Q: What does RPBE-D3//r²SCAN+rVV10 give for NH2 adsorbed on amorphous Si3N4 with 4.3 F and 4.3 NH per nm² (coverage 0.86 per nm², intact) (remark: not checked against measurements; one small patch, and a learned potential made the glass; the surface is metastable, as it has a lower form; a bond of the surface opens)?
A: The adsorption energy, negative when adsorption is favourable is -1.72 eV.

Q: What does optB88-vdW//rev-vdW-DF2 give for AlH3(N(CH3)3) adsorbed on Al/Co-terminated CoAl(110) precovered with 6.6 Cl per nm² (0.91 nm² cell) (remark: the same calculation in rev-vdW-DF2 missed its lab check on clean surfaces; the layer rearranges into a higher form than its reference, and a lower one may exist)?
A: The surface binding energy of the adsorbate, E<sub>b</sub> (negative if bound) is -2.74 eV.

Q: What does transition-state theory on r²SCAN+rVV10 give for one CO molecule in amorphous phase of As<sub>2</sub>Se<sub>3</sub> (at one cell's bottleneck, centred 2.27 Å from the nearest atom of the undisturbed glass, closest contact C to As 2.84 Å) (remark: not checked against measurements; a learned potential made the glass; one of the path's saddles is unconfirmed, so the barrier may be too low; a lower path may be missing; uncertain by an order of magnitude or more; a real film may be far more permeable)?
A: The decadic logarithm of the gas permeability coefficient in mol·m⁻¹·s⁻¹·Pa⁻¹ for that cell at infinite dilution and 25 °C is -27.3, the decadic logarithm of the gas permeability coefficient in mol·m⁻¹·s⁻¹·Pa⁻¹ for that cell at infinite dilution and 200 °C is -22.9 and the decadic logarithm of the gas permeability coefficient in mol·m⁻¹·s⁻¹·Pa⁻¹ for that cell at infinite dilution and 400 °C is -20.6.

Task: estimate the RPBE result for Re at the symmetric [1-210] tilt grain boundary with (10-11) boundary plane in hcp Ru (one solute atom per 0.66 nm²) (remark: the same calculation in r2SCAN missed its lab check).
Answer: ΔE<sub>seg</sub> for the most stable segregation site, bulk Ru substitutional reference (negative = attractive) -0.06 eV

Task: estimate the DD-RSH-CAM result for the O<sub>i</sub> defect in Ga<sub>7</sub>AlAs<sub>8</sub> (F-43m) (an ordered alloy) (remark: a lower state may be missing; a further charge may be stable; this method missed its lab check).
Answer: maximum stable charge state, q<sub>max</sub> 0.00 e and lower limit of the stable charge states -2 e

Task: estimate the r2SCAN result for an O atom (bonded to 3 Ga; 2.63 Å from the defect) at an O vacancy holding one H (charge -1; as H on metal; the missing O was bonded to 1 In, 2 Ga and 1 Zn; nearest metals Zn at 1.9 Å, Ga at 1.9 Å, In at 2.5 Å, Ga at 2.9 Å and Ga at 3.1 Å) in amorphous InGaZnO4 (remark: not checked against measurements; a learned potential made the glass; it may ionize in a larger cell; metals trap two of the electrons, and in HSE06 such forms are almost never as stable as charge +1; includes a lasting rearrangement of the glass; without the cell's charged background, about 0.2 eV higher per unit of positive charge; with the core hole its sign may differ).
Answer: initial-state O 1s binding energy relative to the average for oxygen in the defect-free film 0.05 eV and initial-state chemical shift of the O 1s XPS binding energy from the same atom's defect-free value 0.12 eV

Q: What does r²SCAN with half a core hole give for an O atom (neighbours Ga at 1.87 Å (which has 4 O), Zn at 1.96 Å (4 O), Zn at 2.03 Å (4 O), Zn at 2.04 Å (4 O)) in amorphous multicomponent oxide with In, Ga and Zn cations in a mole ratio of 1:3:6 (defect-free, quenched sample 7, 1 eV broadening, energy scale calibrated to ZnO's measured peak) (remark: such values missed their lab check; a learned potential made the glass)?
A: The E<sub>onset</sub> (O K-edge, σ = 0.25 Mb) is 532.40 eV, the center of gravity of the O K-edge absorption from 528 to 548 eV is 539.29 eV, the position of the 1st of 3 absorption peaks at the O K edge is 537.5 eV, the position of the 2nd of 3 oxygen K-edge absorption peaks is 543.8 eV and the O K-edge XANES peak position (peak 3 of 3) is 547.1 eV.

Task: estimate the LAK on r²SCAN geometries result for an In atom (bonded to 5 O; 2.51 Å from the defect) at two interstitial H from a split H2 (charge 0; as one H on metal and a hydroxyl; the metals nearest to either H are Zn at 1.7 Å, Zn at 2.0 Å, In at 2.5 Å, In at 2.6 Å and In at 2.6 Å) in amorphous In-Ga-Zn oxide (In:Ga:Zn = 5:1:3) (remark: such values missed their lab check, which had only other elements; a learned potential made the glass; the sign means little, as η is near 1).
Answer: indium-115 quadrupolar coupling C_Q 220 MHz

Task: estimate the r²SCAN+rVV10 with PBEsol's Born charges and ε∞ result for TiO<sub>2</sub> in the rutile structure with Ti partially replaced by In and V (1 and 1, respectively, in 16 formula units) (lowest arrangement found, stress-free, space group Cm, the ideal rutile cell's axes a ≤ b, single domain at 0 K and fixed strain) (remark: this method missed its lab check; the cell is polar, so this may be a frozen ferroelectric's response; undoped rutile TiO2 comes out much too soft).
Answer: min. principal dielectric constant (static) 145, intermediate principal static relative permittivity 154 and static dielectric constant ε<sub>s</sub> (largest principal component) 250

Task: estimate the PBEsol result for the band of the symmetric C-H stretch of CH3 bonded to N (6 modes per cell) at the reacting site after the step Zn-O-H* + Hf(NMe2)4 → Zn-O-Hf(NMe2)3* + HNMe2 (earlier: ZnMe2 binds at O-H and loses Me as CH4, then H2O replaces the grafted group's Me with OH, releasing CH4) on α-cristobalite SiO<sub>2</sub>(101) surface with 4.9 single silanol groups per nm² (1.6 nm² cell) (remark: such values missed their lab check in r2SCAN+rVV10; the product may have lower forms).
Answer: intensity-weighted ⟨ν̃_harm⟩ 2874 cm^-1

Q: What does HSE06 give for Sc on Ga's site next to a vacancy of Ga in wurtzite GaN (P63mc) (charge -1, spin 1, about Cs symmetry, nucleus: Ga with 4 N at 1.92 to 1.96 Å, 1.92 Å from the atom with the most spin, mean of 2 alike) (remark: the isotropic part lacks core polarization)?
A: The ⁶⁹Ga principal hyperfine coupling constant (smallest in magnitude) is -50.3 MHz, the middle principal value of A(⁶⁹Ga) by magnitude is -51.4 MHz and the gallium-69 hyperfine parameter along the principal axis of strongest coupling is -51.7 MHz.

Task: estimate the RPBE on r²SCAN geometries result for the recoil ejection of HfCl from the surface of reconstructed bare m-HfO<sub>2</sub> (001), with O swapped for 2 Cl at 2.8 nm⁻² (kick along the outward normal to the group HfCl as a whole, which has 3 Hf-O and 1 Hf-Cl bonds to the surface and whose Hf lies 2.27 Å below the highest atom, 1.06 nm² cell at 0 K) (remark: not checked against measurements).
Answer: energy to remove a neutral HfCl fragment to infinity without any relaxation 16.44 eV

Task: estimate the PBEsol result for a 4-atom Sb cluster on bare GaAs(110) (lowest form found, unreacted with the surface) (remark: the same calculation in r2SCAN+rVV10 missed its lab check).
Answer: energy per atom to break the cluster up completely into isolated adatoms on the surface 0.85 eV, energy cost of splitting off one atom as an isolated adatom 1.74 eV, E<sub>b</sub>/n relative to isolated gas-phase atoms (positive = bound) 3.07 eV and dissociation energy into adsorbed 2-atom and 2-atom clusters 1.67 eV

Task: estimate the HSE06 ΔSCF on r²SCAN geometries result for a S<sub>N</sub>-H<sub>i</sub> pair in c-boron nitride (charge 0, atom: B with 1 H at 1.14 Å, 3 N at 1.57 Å and 1 S at 2.00 Å, 1.1 Å from the defect) (remark: such values missed their lab check, which had only other elements).
Answer: ΔE<sub>B</sub>(B 1s) relative to the perfect crystal -1.23 eV

Q: What does r²SCAN ΔSCF on HSE06 geometries give for an O atom (bonded to 1 H at 0.99 Å, 1 Zn at 2.17 Å, 1 In at 2.18 Å and 1 Hf at 2.28 Å; bonded to the added H; 0.5 Å into the amorphous In3GaZn2O8 from the interface) at an O vacancy with added 2 H (charge +2; 0.4 Å into the amorphous In3GaZn2O8 from the interface) in a stack of HfO<sub>2</sub> on In<sub>3</sub>GaZn<sub>2</sub>O<sub>8</sub> (both amorphous) (remark: atoms' shifts narrowly missed their lab check; one small model of the interface)?
A: The O 1s XPS peak shift toward higher binding energy from the average position inside the amorphous In<sub>3</sub>GaZn<sub>2</sub>O<sub>8</sub> before the defect is introduced is 2.08 eV.

Q: What does PBEsol give for the band of the antisymmetric N-C stretch of CH3 bonded to N (3 modes per cell) at the reacting site after the step O-H* + Hf(NMe2)4 → O-Hf(NMe2)3* + HNMe2 on (2×1)-reconstructed Ge(100) surface with each dimer capped by one OH and one H and all OH on the same side of the row (1.3 nm² cell) (remark: not checked against measurements; another conformer than in r2SCAN+rVV10; the product may have lower forms)?
A: The integrated IR absorption intensity per cell, polarised along the surface normal is 41 km/mol.